Calculated properties

## zinc blende Al0.75Sc0.25N doped with 2.08% La on the cation sites, stress-free, one quasi-random Al35Sc12LaN48 cell
r²SCAN results
remark: not checked against measurements
lattice parameter a: 4.521 Å

## halite-type AlN with boron replacing 6.25% of the host cations, stress-free, one quasi-random Al45B3N48 cell
LDA results
remark: not checked against measurements
lattice parameter a: 4.014 Å